Crystal & Symmetry & Case & Functional & Remark & Result & experiment \\
\hline
Cs2MgH4 & I4/mmm & - & HSE & - & calculated smallest direct gap 4.249 eV & - \\
KAgZnSeS & P-1 & on the lattice of KAgCdSeS & HSE & doubtful: it relaxed to a cell whose proportions differ from the given one's by over 8% & calculated smallest direct gap 3.122 eV & - \\
SrCaNI & P-3m1 & (0001) biaxial strain, ε = -0.5% & GGA-PBEsol & - & E_strained − E_unstrained 0.460 meV/atom; mean in-plane stress (negative in compression) -0.620 GPa & - \\
full-Heusler NbFe2Al & Fm-3m & +1% biaxial strain in the (110) plane & vdW-DF & - & E_strained − E_unstrained 2.986 meV/atom; mean in-plane stress (negative in compression) 3.558 GPa & - \\
HgZnGe2Bi4 & I-4 & - & r²SCAN & - & minimum optical phonon frequency ω_min at the Γ point (imaginary modes negative) 12.87 cm^-1 & - \\
VW & Fd-3m & - & HSE & - & minimum optical phonon frequency ω_min at the Γ point (imaginary modes negative) 195.9 cm^-1 & - \\
LiIrS2 & R-3m & - & GGA-PBEsol & doubtful: two programs disagree under PBEsol & minimum optical phonon frequency ω_min at the Γ point (imaginary modes negative) 93.71 cm^-1 & - \\
InAl3AsBi3 & Amm2 & - & PET-MAD-S 1.6 (machine-learned potential) & - & bulk modulus B 47 GPa & - \\
VMoIrCu & Pmmm & - & HSE & - & bulk modulus B 264 GPa & - \\
Bi4Se4I3Cl & Cm & - & PET-MAD-S 1.6+D3(BJ) (machine-learned potential) & - & bulk modulus B 20 GPa & - \\
CuAl2 & P2/m & - & MS2 & - & calculated VBM–CBM gap 0.00 eV & CuAl2 (CuAl2 type, I4/mcm): band gap 0 eV (a metal, no gap) \\
AsPO2F6 & P-1 & pressurized to 4 GPa & rVV10 & - & average volume per atom 11.4 Å³/atom & - \\
HfPbS3Te & P3m1 & with the lattice vectors of HfSnS3Te & r2SCAN+rVV10 & - & mean NN distance 2.697 Å; avg. NN distance at the Pb site (3 neighbors) 2.652 Å & - \\
Nb5Cu & Cmmm & - & GGA-PBEsol & - & average volume per atom 16.6 Å³/atom & - \\
ScNi4Cu & F-43m & pressurized to 2 GPa & GGA-PBEsol & without LO-TO splitting & top zone-centre optical mode 414 cm^-1 & - \\
half-Heusler ScPtSb & - & - & PET-OMAD-S (machine-learned potential) & - & Poisson's ratio (Voigt–Reuss–Hill average) 0.292; aggregate compressional wave velocity VP 4.356 km s⁻¹; polycrystalline shear wave velocity 2.361 km s⁻¹; Debye temperature from elastic constants 284.5 K & - \\
Ag2FeBr4 & Cmmm & - & r2SCAN-L & - & largest local magnetic moment (spin contribution) 3.522 μB & - \\
ordered Mg0.75Cd0.25O & Imm2 & - & GGA-PBEsol & without LO-TO splitting & top zone-centre optical mode 587 cm^-1 & - \\
In7N2P4As & R3m & - & GGA-PBEsol & - & minimum optical phonon frequency ω_min at the Γ point (imaginary modes negative) 27.53 cm^-1 & - \\
Mg5HgS2Te4 & P3m1 & - & HSE & - & crystal density 4.128 g/cm^3; mean NN distance 2.633 Å; lattice constant a 4.423 Å; c-axis lattice parameter 21.29 Å; avg. NN distance at the Mg site (4 neighbors) 2.682 Å & - \\
V4InSiC2 & P-6m2 & - & r2SCAN+D3(BJ)-ATM & - & DOS within ~0.2 eV of EF 0.589 states/eV per atom & - \\
Nb3MoW & Cmcm & - & GGA-PBEsol & - & average volume per atom 16.6 Å³/atom & - \\
Y3ScPt4 & P4/mmm & - & GGA-PBEsol & - & minimum optical phonon frequency ω_min at the Γ point (imaginary modes negative) 44.06 cm^-1; phonon-limited basal-plane resistivity at 300 K 13.29 μΩ cm; phonon-limited resistivity along the c axis at 300 K 20.17 μΩ cm; total EPC strength λ 0.428; electron mean free path at 300 K 7.413 nm & - \\
Ir2RhCu & Pmm2 & with the lattice vectors of Ir2RhPt & r²SCAN & - & mean NN distance 2.703 Å; avg. NN distance at the Cu site (12 neighbors) 2.726 Å & - \\